| Formula | Symmetry | Case | Method | Result |
|---|---|---|---|---|
| Mn2HfTeO8 | Cmmm | spins alternating (001) planes | r²SCAN | magnetic moment 0.00 μ_B/atom |
| CdZrSi2O7 | C2 | -4.5% uniaxial strain along [100], other dimensions held | TPSS | calculated smallest valence-to-conduction band gap at the same k-point 4.233 eV |